DFT results

Mo2VCsO8, (10-10) slab, about 15 Å thick, with W for the outermost Mo by DFT-HSE06 → calculated band gap 1.00 eV
Hg3STe2 (Imm2), (010) facet, 20.1 Å film by HSEsol → calculated band gap 0.43 eV
Ga2BaGe2 (I4/mmm) by DFT-HSE06 → calculated band gap 0.00 eV
cryolite-type ScNa3F6, (001) facet, 4.1 Å film by HISS → calculated band gap 8.70 eV
Al2B3P4As (R3m) by DFT (LDA) → calculated band gap 0.38 eV
CrZn4, (110) film, about 13 Å thick ({210} on the underlying cubic axes), with Cu for the outermost Zn by DFT-PBEsol → calculated band gap 0.00 eV
PdGeBi (C2/m) by DFT-HSE06 → calculated band gap 0.00 eV
SnAu5As2 (Immm) by rev-vdW-DF2 → calculated band gap 0.00 eV